{"formula": "amorphous HfO2 and amorphous SiO2 between TiN(001) electrodes with 1.7 more O per nm²", "case": "Ti atom (bonded to 5 N at 1.99 to 2.16 Å and 1 F at 2.25 Å; bonded to the added F; in the electrode's outer plane against the amorphous HfO2) at F on O's site (2.1 Å into the amorphous HfO2 from the electrode's outer plane) in a stack", "xc": "LAK ΔSCF on r2SCAN geometries", "remark": "atoms' shifts narrowly missed their lab check; one small model of the interface; the stack has a lower, rebuilt form", "Ti 2p3/2 BE (vs. EF, calibrated to one measured line) [eV]": 455.09, "Ti 2p CLS vs. the average BE in the defect-free electrode interior [eV]": 0.09}
{"formula": "initially unpassivated aluminum (100) surface with nitrogen adsorbed to an areal density of 3.1 atoms/nm²", "case": "reaction N(g) → N(surface), 1.27 nm² cell", "xc": "rev-vdW-DF2//r2SCAN+rVV10", "remark": "r2SCAN+rVV10 missed its lab check; a rebuilt layer, which a real surface needn't reach", "mean energy of reaction for building up this coverage from zero [eV]": -6.80}
{"formula": "reaction Rh(EtCp)(cod)* → Rh(cod)* + (EtCp)* on Rh(211) precovered with 11.2 H per nm²", "case": "1.78 nm² cell, cod: 1,5-cyclooctadiene", "xc": "optB88-vdW//rev-vdW-DF2", "remark": "the same calculation in rev-vdW-DF2 missed its lab check on clean surfaces' barriers; the clean surface was searched harder than the layer; it binds differently on the clean surface", "transition-state destabilisation relative to the clean surface, both energies referenced to the gas (positive = less stable) [eV]": 0.66}
{"formula": "AlSb (F-43m) at a substitutional Mg doping level of 5.4×10²⁰ cm⁻³ (Al-site dopant fraction x = 3.12%)", "case": "periodic array of neutral dopants, at the undoped r2SCAN+rVV10 lattice, no spin-orbit coupling", "xc": "TASK on r2SCAN geometries", "remark": "not checked against measurements", "Ω_cell × rms hole–dopant matrix element Mkk′ for k and k′ 0.51 Å⁻¹ apart at 0.21 eV from the band edge [eV Å³]": 67}
{"formula": "surface step CH3CH2OH* + F* → CH3CH2O* + HF* on the (111) face of platinum", "xc": "harmonic transition-state theory on optB88-vdW//rev-vdW-DF2", "remark": "the same calculation in rev-vdW-DF2 missed its lab check on barriers", "300 °C reverse rate constant per site at unit coverages, log10(k/s⁻¹)": 11.4}
{"formula": "scission of the Si-N bond of SiF3-NHSiH3 (a Si3N4 model cluster) by OH⁻ in aqueous solution", "case": "6 further explicit waters, etchant at 1 mol/L, an alternative to the lowest path found, associative path", "xc": "r2SCAN-D4/SMD//B3LYP-D4", "remark": "this method missed its lab check; ωB97M-V's Si-N barriers are far below those from measured etch rates", "Gibbs free energy barrier at 25 °C (largest rise from the reactants or any preceding minimum) [kJ/mol]": 49.0}
{"formula": "NiCl adsorbed on the N(CH3)2-precovered (3.5 nm⁻²), Ni/Si-terminated NiSi(111) surface", "case": "1.16 nm² cell", "xc": "rev-vdW-DF2", "q_Bader(ads) [e]": -0.77, "adsorption-induced work function shift Δφ [eV]": 0.61, "highest adsorbate normal-mode frequency (harmonic approximation) [cm-1]": 351}
{"formula": "ZnTe (F-43m) with 6.25% of the Zn atoms replaced by Ga (1.1×10²¹ cm⁻³)", "case": "periodic array of neutral dopants, at the undoped r2SCAN+rVV10 lattice, no spin-orbit coupling", "xc": "HSE06 on r2SCAN geometries", "remark": "not checked against measurements", "calculated EC − EV of the undoped host [eV]": 2.283}
{"formula": "amorphous Si3N4 with 4.3 F and 4.3 NH per nm²", "case": "etch step (*N)2(*NH)SiF + HF(g) + HF(g) → (*N)(*NH)SiF2 + *NH + HF(g) (HF breaking the Si-N back bond (to *N), with a second HF as the proton's relay), at the Si that starts bonded to F at 1.59, N at 1.69, N at 1.80 and N at 1.84 Å, whose 1.80 Å bond breaks, 1.16 nm² cell", "xc": "transition-state theory on RPBE//r2SCAN+rVV10", "remark": "r2SCAN+rVV10 missed its lab check on barriers; its edge-sharing tetrahedra may be unusually reactive; one patch of a glass that a learned potential made; one site of one small amorphous model; the surface is metastable, as it has a lower form", "log10(k/s⁻¹) for barrier crossing from the adsorbed state at 25 °C": -12.9, "log10(k/s⁻¹) for barrier crossing from the adsorbed state at 250 °C": -2.4, "log10(k/s⁻¹) for barrier crossing from the adsorbed state at 600 °C": 3.1}
{"formula": "aqueous W-O scission with F⁻ as the etching species (WO2(OH)-OWO2OH cluster for WO3)", "case": "3 further explicit waters, etchant at 1 mol/L, a path on which the metal first binds the new group", "xc": "PBE0-D3(BJ)/SMD//B3LYP-D4", "remark": "this method missed its lab check; no saddle was found, so a constrained structure stands in for it; includes the metal's uptake of water; the metal may hold too few waters; forms with a further bridge, which can be much lower, were left out", "free energy of the second transition state (W–O bond breaking) relative to the isolated reactants at 25 °C [kJ/mol]": -26.0}
{"formula": "non-crystalline HfO2 layer over a non-crystalline In3GaZn2O8 underlayer", "case": "In atom (bonded to 5 O at 2.09 to 2.25 Å; 2.4 Å from the defect's centre; 0.5 Å into the amorphous In3GaZn2O8 from the interface) at an O vacancy with added 2 H (charge +4; 2.1 Å into the amorphous In3GaZn2O8 from the interface) in a stack", "xc": "r2SCAN ΔSCF on HSE06 geometries", "remark": "atoms' shifts narrowly missed their lab check; one small model of the interface; includes a wider rearrangement of the stack; the passivant doesn't stay bonded at the defect", "EB − ⟨EB⟩ for In 3d (average taken inside the amorphous In3GaZn2O8 without the defect) [eV]": 1.37}
{"formula": "atomic chlorine incorporated interstitially just below the Si-terminated (10-12) facet of TaSi2", "case": "1.0 Cl atoms/nm², most stable site up to 2.15 Å deep", "xc": "rev-vdW-DF2", "remark": "a host atom moved far off its site; metastable, as a structure with a displaced host atom lies over 1 eV lower", "maximum host-atom displacement [Å]": 1.47, "host strain energy E_strain [eV]": 4.67}
{"formula": "cubic Y2O3", "sg": "Ia-3", "case": "interstitial O next to interstitial O, charge -2, C1 symmetry, local vibrational mode: the 3rd highest of 4", "xc": "DFT-r2SCAN", "remark": "its lab check passed, but had no case like this; may lie within the host's longitudinal optical band", "ν_harm [cm-1]": 642, "harmonic frequency with ¹⁸O replacing ¹⁶O at both O sites of the defect [cm-1]": 637, "ω_harm (¹⁶O → ¹⁸O at an O 2.65 Å from the defect O) [cm-1]": 638}
{"formula": "oxygen atom transfer between IrH(PF3)3 and N2O to give IrH(O)(PF3)3 and N2 in the gas phase", "xc": "transition-state theory with Eckart tunneling on r2SCAN-D4//ωB97X-D3(BJ)", "remark": "the same calculation in ωB97M-V missed its lab check on rates; needs a change of spin, so may be far slower; strong spin-orbit coupling is left out; a far lower saddle may exist", "log10 of the high-pressure-limit rate constant (cm³ molecule⁻¹ s⁻¹) for the singlet pathway at 100 °C": -32.5, "log10 of the high-pressure-limit rate constant (cm³ molecule⁻¹ s⁻¹) for the singlet pathway at 200 °C": -28.6, "log10 of the high-pressure-limit rate constant (cm³ molecule⁻¹ s⁻¹) for the singlet pathway at 300 °C": -25.9, "log10 of the high-pressure-limit rate constant (cm³ molecule⁻¹ s⁻¹) for the singlet pathway at 400 °C": -24.1}
{"formula": "TiSi", "sg": "Pnma", "case": "dissolved Nb, rich limits set by the pure elements or spontaneous vacancies, ignoring other compounds", "xc": "optB86b-vdW on r2SCAN geometries", "remark": "not checked against measurements; this route is in doubt", "Ti-rich equilibrium activation enthalpy of interstitial diffusion, with its most stable site as the zero of energy [eV]": 6.24, "Si-rich equilibrium activation enthalpy of interstitial diffusion, with its most stable site as the zero of energy [eV]": 7.78}
{"formula": "heavily sulfur-doped GaAlAs2 (P-4m2) with 6.25% arsenic-site substitution (1.4×10²¹ cm⁻³)", "case": "ordered alloy, periodic array of neutral dopants, at the undoped r2SCAN lattice, no spin-orbit coupling", "xc": "LAK on r2SCAN geometries", "remark": "the same calculation in HSE06 missed its lab check", "c-axis optical effective mass of the undoped host at the same electron density in the rigid-band approximation [m0]": 0.424, "optical effective mass perpendicular to the c axis (undoped host, rigid bands, same electron concentration) [m0]": 0.369}